regular Si-O bond in the near-interface region of SiO2 on the polar surfaces of Al0.25Ga0.75N, 1.6 Å into the amorphous SiO2 from interface 1, the metal face, (0001), of Al0.25Ga0.75N against SiO2, total charge 0, reaction: Si-O + H2O → Si-OH + H-O
functional: r2SCAN meta-GGA
remark: one path at one site in one model; may include a change elsewhere in the stack; not checked against measurements
forward activation energy: 1.83 eV
energy of the transition state relative to the final state: 3.05 eV
reaction energy (negative = exothermic): -1.22 eV

regular Si-O bond near the interface of orthorhombic Hf0.5Zr0.5O2(100) on amorphous SiO2, 0.6 Å into the amorphous SiO2 from interface 1, total charge 0, reaction: among the atoms of Si-O + NH3, a step that breaks Hf-O, Hf-O and N-H and forms Hf-O and O-H
functional: r²SCAN+rVV10
remark: one path at one site in one model; a more direct path may be much lower; not checked against measurements
forward activation energy: 2.72 eV
energy of the transition state relative to the final state: 0.24 eV